Simulation summary

Q: What does GGA-PBE give for the neutral point defect V_Al in InGa2AlO6 in R3 (supercell of 40 atoms)?
A: The net spin magnetisation per cell is 3 μ_B and the largest local spin magnetic moment μ_spin is 0.271 μ_B.

Task: estimate the LDA result for the point defect Ni_Zn (site 1 of 2) in MgZn4O5 in C2/m (1 in every 12 substituted).
Answer: net spin magnetisation per cell 2 μ_B and largest local spin magnetic moment μ_spin 1.481 μ_B

Task: estimate the LDA result for Bi substituting for Ge (site 2 of 2) in Ge5SiN8 in I-4 (1 in 10) (remark: doubtful).
Answer: net spin magnetisation per cell 0.484 μ_B and largest local spin magnetic moment μ_spin 0.068 μ_B

Q: What does r²SCAN give for Ga substituting for Sn in KSnAs in P63mc (1 in 8)?
A: The net spin magnetisation per cell is 0.999 μ_B and the largest local spin magnetic moment μ_spin is 0.159 μ_B.